First-principles data

r2SCAN+rVV10 run on unsupported (-111) nanosheet comprising 6 cationic layers of m-HfO2 (P21/c), bare, doped with 1 Ce for Hf per 44 Å² cell, dopants in the outermost cation layer (remark: not checked against measurements) finished: solution energy (taking up fluorite CeO2 and giving off monoclinic HfO2) = -0.202 eV per Ce, change on doping in the vacuum-level step (face near the dopants minus far face) = -0.50 eV